{"compound": "the reaction CH3CH(CH3)OH* → CH3C(CH3)OH* + H* on Rh(111) precovered with 1.9 (EtCp) per nm²", "system": "1.57 nm² cell", "method": "harmonic transition-state theory on r²SCAN+rVV10//rev-vdW-DF2", "remark": "the same calculation in rev-vdW-DF2 missed its lab check on clean surfaces' barriers; the slab's lower magnetic state isn't used; may be too fast, as any rise to the separated fragments isn't counted", "log10 of the forward rate constant in s⁻¹ (200 °C)": 5.6, "log10 of the forward rate constant in s⁻¹ (300 °C)": 6.9, "log10 of the forward rate constant in s⁻¹ (400 °C)": 7.8}
{"compound": "loss of H from Ir(acac)(CO)2* to give Ir(CH3C(O)CC(CH3)O)(CO)2* and H* on Ir(111) precovered by NH at 5.6 per nm²", "system": "1.61 nm² cell, acac: acetylacetonate", "method": "harmonic transition-state theory on r²SCAN+rVV10//rev-vdW-DF2", "remark": "the same calculation in rev-vdW-DF2 missed its lab check on clean surfaces' barriers; the layer has a lower arrangement that the search missed; the barrier may be far too high, as the path may not begin at the reactant's lowest pose; the layer rearranges into a higher form than its reference, and a lower one may exist; the search may have missed a lower arrangement of the layer; may be too fast, as any rise to the separated fragments isn't counted", "log10 of the forward rate constant in s⁻¹ (200 °C)": 1.4, "log10 of the forward rate constant in s⁻¹ (300 °C)": 3.3, "log10 of the forward rate constant in s⁻¹ (400 °C)": 4.7, "log10 of the reaction probability per collision from the gas (300 °C, if the layer doesn't block it)": 0.0}